{"formula": "Mg and Si co-doped wurtzite AlN (16.7% and 16.7% of cation sites, respectively)", "case": "(0001) film, 0% biaxial strain, one Al32Mg8Si8N48 SQS", "xc": "r2SCAN+rVV10", "ECN(Al)": 3.9, "average first-shell bond length of Al [Å]": 1.884, "ECN(Mg)": 3.9, "average first-shell bond length of Mg [Å]": 2.029, "ECN(Si)": 3.9, "average first-shell bond length of Si [Å]": 1.769}
{"formula": "gas-phase ion-pair dissociation e⁻ + LuI3 → LuI2⁺ + I⁻ + e⁻", "xc": "PBE0-D3(BJ)//ωB97X-D3(BJ)", "remark": "not checked against measurements", "thermochemical reaction threshold ΔE(0 K) [eV]": 7.57}